DFT results

Calculations on a free-standing (010) film of 6 cation layers cut from polar orthorhombic (Pca21) HfO2 (polar axis c, with 2 HF taken up on each face per 26 Å² cell) with r²SCAN+rVV10 (remark: not checked against measurements) yield a ⟨q_Bader⟩ of cations in cation layer 1 (surface layer = 1, average of both faces) of 2.70 e, a ⟨q_Bader⟩ of cations in cation layer 2 (surface layer = 1, average of both faces) of 2.66 e and a ⟨q_Bader⟩ of cations in cation layer 3 (surface layer = 1, average of both faces) of 2.66 e.
With r²SCAN+rVV10, we obtain for a free-standing (011) film of 8 cation layers cut from monoclinic (P21/c) ZrO2 (with 3 H2O taken up on each face per 38 Å² cell) (remark: not checked against measurements) a ⟨q_Bader⟩ of cations in cation layer 1 (surface layer = 1, average of both faces) of 2.70 e, a ⟨q_Bader⟩ of cations in cation layer 2 (surface layer = 1, average of both faces) of 2.67 e, a ⟨q_Bader⟩ of cations in cation layer 3 (surface layer = 1, average of both faces) of 2.67 e and a ⟨q_Bader⟩ of cations in cation layer 4 (surface layer = 1, average of both faces) of 2.67 e.
Calculations on a freestanding Hf0.5Zr0.5O2 membrane with (001) faces and 4 cation layers, derived from the tetragonal P42/nmc polymorph (Miller indices referred to a 3.6 × 3.6 × 5.2 Å cell, alternating Hf and Zr planes, clean surface) with r²SCAN+rVV10 (remark: not checked against measurements; it may have no barrier to the lower form; only metastable) yield a ⟨q_Bader⟩ of cations in cation layer 1 (surface layer = 1, average of both faces) of 2.60 e and a ⟨q_Bader⟩ of cations in cation layer 2 (surface layer = 1, average of both faces) of 2.66 e.